DFT results

vdW-DF2 gives orthorhombic YAgTe<sub>2</sub> (space group P2<sub>1</sub>2<sub>1</sub>2<sub>1</sub>) a volume of 33.3 Å³/atom.
PBEsol predicts that CrMo2Os6Si3 (space group Immm) has a volume of 13.5 Å³/atom.
PET-OMat-S (machine-learned potential) gives Ti4CN3 (space group I4/mmm) a volume of 9.8 Å³/atom.
r2SCAN+D3(BJ)-ATM gives monoclinic Ir<sub>2</sub>P<sub>2</sub>TeS (space group P2<sub>1</sub>) a volume of 16.9 Å³/atom.
PET-OMat-S (machine-learned potential) gives trigonal Cd<sub>3</sub>Zn<sub>3</sub>S<sub>4</sub>Te<sub>2</sub> (space group P3m1) a volume of 26.2 Å³/atom.
PBEsol predicts that monoclinic InAl<sub>2</sub>GaAsP<sub>3</sub> (space group Pm) has a volume of 22.1 Å³/atom.
r2SCAN+rVV10 predicts that rhombohedral Li<sub>5</sub>HF<sub>4</sub> (space group R-3m) has a volume of 7.9 Å³/atom.
r²SCAN predicts that YSn (space group P21/m) has a volume of 27.5 Å³/atom.